Simulation summary

With GGA-PBEsol, we obtain for Ga4GeSb2Te (I-42m) (remark: doubtful: the gap is so narrow that the bands may be crossed or inverted) a theoretical bandgap energy of 0.06 eV.
With r²SCAN, we obtain for the neutral Na self-interstitial in F6NaSrV (P312, no. 149) (27-atom cell, from the pure elements) an E_f of -1.06 eV.
With r²SCAN, we obtain for Co4Ga3Hf2(110) surface (C2/m, no. 12) (11.1 Å film) a surface energy σ of 2.18 J/m².
With r²SCAN, we obtain for a neutral vacant Rb site in FrRbSb3 (Fmmm, no. 69) (30-atom cell, from the pure elements) an E_f of 2.22 eV.
With WC, we obtain for substitutional Zn in 2H-Au (1 in 36) a DOS within ~0.4 eV of EF of 0.308 states/eV per atom.
With GGA-PBEsol, we obtain for a neutral vacant Rh site (10-fold site) in HfRhSn (P-62c, no. 190) (36-atom cell, from the pure elements) an E_f of 2.75 eV.
Calculations on Sn substituting for In (site 3 of 6) in AlAs4In6Sb3 (Cm, no. 8) (1 in 18) with r2SCAN+rVV10 (remark: doubtful) yield a substitution energy E_sub of 0.91 eV.
Calculations on HfMgPt2Sb2(110) surface (I-42d, no. 122) (4.5 Å film) with r²SCAN yield a theoretical bandgap energy of 0.31 eV.
With PET-MAD-S 1.6 (machine-learned potential), we obtain for Ir2Lu5 (C2/c, no. 15) a formation energy from the elements of -0.76 eV atom⁻¹.
With HSE, we obtain for Co3Fe4Pd (I4/mmm, no. 139) a DOS within ~0.4 eV of EF of 0.305 states/eV per atom, a spin polarization around the Fermi energy of -30.06 % and a largest local magnetic moment (spin contribution) of 3.333 μB.
Calculations on AgNiTi(110) surface (I4mm, no. 107) (6.7 Å film) with r²SCAN yield a mean NN distance of 2.496 angstrom, a distance between the top and bottom atomic planes of the slab of 4.522 angstrom and a shortest interatomic contact of 2.343 angstrom.
With MACE-MPA-0 (machine-learned potential), we obtain for Hf3ZrCN2 (R3m) a K0 of 214 GPa.
With r²SCAN, we obtain for Ti substituting for Nb in C40 Ge2Nb (1 in 9) an a-axis lattice constant of 4.972 angstrom, a c lattice constant of 6.775 angstrom, an average bond length at the dopant site (10 nearest neighbors) of 2.787 angstrom and a ΔV_atom/V_atom of -0.284 %.
Calculations on B2Fe4Nb(100) surface (Cmmm, no. 65) (8.4 Å film) with GGA-PBEsol yield a surface energy σ of 3.55 J/m².
Calculations on Te2Y(100) surface (P4/nmm, no. 129) (11.0 Å film) with optPBE-vdW yield a workfunction of 5.49 eV.
With LDA, we obtain for InSbO3 (R3m) a harmonic mean of the directional hole effective masses of 1.884 m₀.
With GGA-PBEsol, we obtain for the (101) surface of V8Sn (I4/mmm) (5.8 Å film) a DOS within ~0.2 eV of EF of 1.448 states/eV per atom.
With GGA-PBEsol, we obtain for Ba2Bi2LiAgS2Se4 (Amm2) an atomic volume of 25.5 Å^3/atom.
With LDA, we obtain for Ir3Ni(100) surface (I4/mmm, no. 139) (5.6 Å film) a theoretical bandgap energy of 0.00 eV.
Calculations on BaIn5Y4(101) surface (P4/mmm, no. 123) (11.1 Å film) with HSE (remark: doubtful: it includes the strain energy of another functional's geometry) yield a surface energy σ of 1.02 J/m².
Calculations on the (11-20) surface of Sn3Ge4C (P3m1) (4.0 Å film) with HSE yield a DOS within ~0.2 eV of EF of 0.362 states/eV per atom.
Calculations on HfN2U (P4/mmm, no. 123) with HSE yield a theoretical bandgap energy of 0.00 eV.
Calculations on CNb2 (P-3m1, no. 164) with GGA-PBEsol yield a formation energy from the elements of -0.55 eV atom⁻¹. As measured, CNb2 (phase not stated) has a formation enthalpy of -186.3 kJ/mol (298 K).
Calculations on SrCaTa2N2O4 (Pm) with GGA-PBEsol yield a formation energy from the elements of -2.50 eV atom⁻¹.